{"formula": "CaV₂O₅", "sg": "P2₁/m", "case": "Ag(V) defect, 1 in every 8 substituted", "xc": "r2SCAN+rVV10", "remark": "doubtful: it includes the strain energy of another functional's geometry", "ΔE_sub [eV]": 6.70}